DFT results

Formula	Space group	System	Functional	Remark	Surface energy γ [J m⁻²]
Li2TlBr5	Cm, monoclinic	(110) slab	r2SCAN+rVV10	perhaps lowered by a distortion	0.14